r2SCAN+rVV10 gives single Ta atom on free-standing ML 1H-MoSe2 with a pair of nearest-neighbour vacant Se columns (at its landing site) (remark: this method missed its lab check) a distance from the sheet's mid-plane of 1.66 Å. ωB97M-V//ωB97X-D3(BJ) gives the gas-phase dissociative electron attachment e⁻ + Ge(NH2)(dmamp) → Ge(dmamp) + NH2⁻ (dmamp: 1-dimethylamino-2-methyl-2-propoxo) (remark: not checked against measurements) a thermochemical threshold energy at 0 K of 2.85 eV. PBEsol on rescaled r2SCAN geometries gives an additional H atom in a-W64B20N16 (single model, ground-state site, neighbours W (1.85 Å), W (1.88 Å), B (2.26 Å), ZPE not included) (remark: not checked against measurements; a learned potential made the glass) a solution energy at the most stable site (per atom, from H2 gas) of -0.18 eV. PBEsol on rescaled r2SCAN geometries gives a free-standing 0.61 nm diameter [100] nanowire of RhSi (space group #62) (12-atom Rh6Si6 repeat unit) (remark: functionals differ widely on its moments) a largest atomic magnetic moment of 0.00 μB. DLPNO-CCSD(T)/CBS//B3LYP-D4 plus ωB97M-V/SMD solvation with no outer waters predicts that the aqueous complexation reaction [Ge(OH)6]²⁻ + C2H6O2 = [Ge(C2H4O2)(OH)4]²⁻ + 2 H2O (ligand, in any protonation state: ethylene glycol) (remark: not checked against measurements, and ωB97M-V/SMD's mean absolute error on binding constants is 9.3 log units) has a log10 of the equilibrium constant at 25 °C of 4.5. r2SCAN meta-GGA gives the nearest metal to an H on metal at an O vacancy holding one H (charge -1; with two electrons trapped on metals) in amorphous 1:2:1 indium-gallium-zinc oxide (remark: such values missed their lab check, which had only other elements; a learned potential made the glass; some sites may ionize in a larger cell; most sites are probably less stable than at charge +1) a size of the quadrupole coupling C_Q of ¹¹⁵In (mean over 4 sites where that is In) of 317 MHz, a size of the quadrupole coupling C_Q of ¹¹⁵In (lowest of 4 sites where that is In) of 186 MHz, a size of the quadrupole coupling C_Q of ¹¹⁵In (highest of 4 sites where that is In) of 413 MHz and a scatter (1σ) of the size of the quadrupole coupling C_Q of ¹¹⁵In (over 4 sites where that is In) of 95 MHz. RPBE gives H grain-boundary diffusion in the (11-24)[1-100] symmetric tilt GB of HCP Ru (remark: the same calculation in r2SCAN missed its lab check) an energy of the substitutional H above the most stable state of H there of 1.27 eV and an energy of the interstitial H above the most stable state of H there of 0.00 eV. harmonic transition-state theory on optB88-vdW//rev-vdW-DF2 predicts that the reaction Si(CH3)3(N(C(CH3)(NCH(CH3)2))(CH(CH3)2))* → Si(CH3)2(N(C(CH3)(NCH(CH3)2))(CH(CH3)2))* + CH3* on Co(0001) (remark: the same calculation in rev-vdW-DF2 missed its lab check on barriers) has a log10 of the forward rate constant in s⁻¹ (200 °C) of -6.5, a log10 of the forward rate constant in s⁻¹ (300 °C) of -3.8, a log10 of the forward rate constant in s⁻¹ (400 °C) of -1.9, a log10 of the backward rate constant in s⁻¹ (300 °C, per site at unit coverages) of -8.4 and a log10 of the reaction probability per collision from the gas (300 °C) of -11.7. RPBE on rescaled r2SCAN geometries predicts that a free-standing 0.43 nm thick (11-20) film of Al3Ir (space group #194) (2 atomic layers thick, [0001] transport direction, T = 300 K) (remark: not checked against measurements) has a ballistic conductance per width (Fermi level shifted by -0.2 eV) of 2.97 G₀/nm, a ballistic conductance per width (Fermi level shifted by -0.1 eV) of 2.72 G₀/nm, a ballistic conductance per width (Fermi level shifted by +0.1 eV) of 3.51 G₀/nm and a ballistic conductance per width (Fermi level shifted by +0.2 eV) of 3.49 G₀/nm. r2SCAN meta-GGA predicts that an ordered alloy with Bi on 1 of 8 N sites in AlN (space group P63mc) (wurtzite structure, neutral Al8N7Bi cell of symmetry P3m1, in shear on (10-10) along [-12-10], other stresses relaxed) has a volume change (at 1.4% shear strain) of 0.0 %, a volume change (at 3.5% shear strain) of 0.0 %, a volume change (at 7% shear strain) of -0.1 %, a volume change (at 10.5% shear strain) of -0.2 %, a volume change (at 12.2% shear strain) of -0.3 % and a volume change (at 14% shear strain) of -0.4 %. HSE06 hybrid DFT gives a Pd substitutional on Hf in monoclinic HfO2 (charge -1, spin 1/2, about C1 symmetry, nucleus: O with 1 Pd at 1.97 Å and 2 Hf at 2.02 to 2.11 Å, 1.97 Å from the atom with the most spin) a net p spin on the atom (in its PAW sphere) of 0.017 electrons. r2SCAN meta-GGA predicts that an O atom (bonded to 3 In and 1 Zn; 3.09 Å from the defect) at an O vacancy (charge +2; the missing O was bonded to 4 In; nearest metals In at 2.1 Å, In at 2.2 Å, In at 2.5 Å, In at 2.7 Å and In at 3.0 Å) in amorphous 10:1:1 indium-gallium-zinc oxide (remark: such values missed their lab check; a learned potential made the glass; includes a lasting rearrangement of the glass) has a quadrupole coupling C_Q of ¹⁷O of 1.18 MHz and a field-gradient asymmetry η of 0.65. B3LYP-D4/C-PCM gives the aqueous cleavage of the Ge-Ge bond of GeH3-GeH3 (a cluster model of germanium) by water (helped by H3PO4) (3 more waters included explicitly, 1 mol dm⁻³ etchant, proceeds directly with no adduct) (remark: this method missed its lab check; ωB97M-V's barriers for Ge and SiGe are far above those from measured etch rates) a Gibbs energy rise at 25 °C (between the two points that set ωB97M-V's barrier) of 182.8 kJ/mol. r2SCAN on HSE06 geometries gives a N substitutional on O adjacent to a N substitutional on O in θ-Al2O3 (charge +1, spin 1/2, on the O site with 3 Al at a mean 1.79 Å and the O site with 3 Al at a mean 1.79 Å, about C2h symmetry, nucleus: Al with 4 O at 1.75 to 1.80 Å, 4.56 Å from the atom with the most spin, mean of 4 alike) (remark: this charge is never the stable one) a quadrupole coupling eQVzz/h of ²⁷Al of 5.78 MHz and a net spin on the atom (in its Voronoi cell) of 0.001 electrons. ωB97X-D3(BJ) gives the gas-phase ligand exchange SiH(CH3)3 + Si(CH3)3(N(CH3)2) → SiH(CH3)2(N(CH3)2) + Si(CH3)4 an activation entropy at 298 K and 1 bar (from separated reactants, singlet path) of -228.0 J/(mol K) and a zero-point contribution to the activation enthalpy (from separated reactants, singlet path) of 16.0 kJ/mol. DD-r2SCAN gives an Ag substitutional on Zr in monoclinic ZrO2 (net magnetization 1 μB (q = 0), 0 μB (q = -1)) (remark: one charge is never the lowest (negative U); the same atoms are lower as another defect; such barriers missed their lab check, and real ones can be far lower) a classical capture barrier from the configuration-coordinate curves (electron capture at charge 0) of 2.09 eV and a Marcus capture barrier (electron capture at charge 0) of 1.72 eV.